DFT results

Mg4In3 (space group P6_3/m), Ag_Mg defect (next to 9 In and 3 Mg), 1 in 16 / DFT-r2SCAN (remark: doubtful) / substitution energy: 0.13 eV
In2Al3P2As3 (space group Cm), S substituting for P (next to 4 Al), 1 in 6 / DFT-r2SCAN / substitution energy: 0.53 eV
Al4PAs3 (space group Pmn21), Be substituting for Al (site 3 of 4), 1 in 16 / r²SCAN+D3(BJ)-ATM (remark: doubtful: it includes the strain energy of another functional's geometry) / substitution energy: 1.78 eV
Zr2Si (space group I4/mcm), Co substituting for Zr, 1 in 16 / DFT-r2SCAN / substitution energy: 2.51 eV
TiMo2Si2C5 (space group R3m), Ta_Ti defect, 1 in 4 / r²SCAN+SOC / substitution energy: 0.48 eV
LaAg3Al2 (space group P6/mmm), In_Al defect, 1 in 12 / mBEEF (remark: doubtful: it includes the strain energy of another functional's geometry) / substitution energy: 0.33 eV
indium monosulfide (InS) (space group Pnnm), Ga_In defect, 1 in 16 / DFT-r2SCAN / substitution energy: 0.12 eV
CaCuAs (space group P31m), Ni_Cu defect, 1 in 9 / DFT (LDA) (remark: doubtful: it includes the strain energy of another functional's geometry) / substitution energy: 0.51 eV
ZnP2O4H4 (space group Pmma), S substituting for O (2-fold site), 1 in 16 / r²SCAN+D3(BJ) / substitution energy: 2.96 eV
Sr2CaCu2 (space group P4/mbm), La_Ca defect, 1 in 6 / PET-MAD-S 1.6 (machine-learned potential) / substitution energy: 0.24 eV
MgPt2In (space group P4/mmm), Zn_In defect, 1 in 8 / DFT-HSE06 / substitution energy: -0.24 eV
Ga4As3Sb (space group I-42m), Si_Ga defect, 1 in 20 / DFT-PBEsol (remark: doubtful) / substitution energy: 1.15 eV
stannite CZGSe, In_Zn defect, 1 in 4 / DFT-r2SCAN / substitution energy: 0.80 eV
beta-HgS (space group F-43m), Zr substituting for Hg, 1 in 16 / PET-OMat-S (machine-learned potential) / substitution energy: -2.78 eV
GaAlNP (space group P-4m2), C substituting for N, 1 in 8 / DFT (LDA) (remark: doubtful: it includes the strain energy of another functional's geometry) / substitution energy: 2.95 eV
tetragonal germanium oxide, Be_Ge defect, 1 in 8 / PET-OMat-S+D3(BJ) (machine-learned potential) / substitution energy: 2.88 eV
thortveitite-type YDS, Nb_Si defect, 1 in 6 / DFT-HSE06 / substitution energy: 2.48 eV
NaLi2AsO4 (space group Pmn2_1), N_O defect (site 2 of 3), 1 in 16 / DFT-HSE06 / substitution energy: 5.16 eV
YB6 (space group Pm-3m), Pd substituting for Y, 1 in 4 / DFT-PBEsol / substitution energy: 3.93 eV
Ba2F2BrI (space group P4mm), Te_Br defect, 1 in 4 / DFT-PBEsol / substitution energy: 3.22 eV
TiAg2Al9 (space group P4/mmm), Zn_Ag defect, 1 in 8 / DFT-r2SCAN / substitution energy: -0.30 eV
Sn2SSe2Te (space group C2/m), Cl_Te defect, 1 in 4 / r²SCAN+rVV10+SOC (remark: doubtful: it includes the strain energy of another functional's geometry) / substitution energy: -1.28 eV
SiC2N4 (space group Pn-3m), Cu_Si defect, 1 in 4 / DFT-PBEsol / substitution energy: 7.40 eV
La3Sb (space group Pm-3m), Ge_Sb defect, 1 in 8 / DFT-HSE06 / substitution energy: 1.18 eV
MAX-phase Ti2GaN, Bi_Ti defect, 1 in 16 / BEEF-vdW (remark: doubtful: it includes the strain energy of another functional's geometry) / substitution energy: 5.32 eV
SrMgRh2Ge2 (space group P4mm), Sn_Ge defect (site 1 of 2), 1 in 8 / MACE-MPA-0 (machine-learned potential) / substitution energy: 0.45 eV
stannite copper zinc silicon sulfide, Sb_S defect, 1 in 16 / PET-OMat-S (machine-learned potential) / substitution energy: 2.25 eV
RbKMg2H6 (space group P4/mmm), Cs_K defect, 1 in 4 / optB86b-vdW (remark: doubtful: it includes the strain energy of another functional's geometry) / substitution energy: 0.36 eV
molybdenum phosphide (MoP) (space group P3m1), Ca_Mo defect, 1 in 18 / PET-MAD-S 1.6 (machine-learned potential) / substitution energy: 1.06 eV
WSi4C5 (space group R3m), P_Si defect (site 4 of 4), 1 in 16 / r²SCAN+SOC (remark: doubtful: it includes the strain energy of another functional's geometry) / substitution energy: 0.69 eV
MoIr2Rh (space group Cmcm), Cu_Rh defect, 1 in 8 / DFT-HSE06 / substitution energy: 1.25 eV
Sr4Au3Bi (space group I4/mmm), Ag substituting for Au (site 1 of 2), 1 in 15 / DFT-r2SCAN / substitution energy: 0.94 eV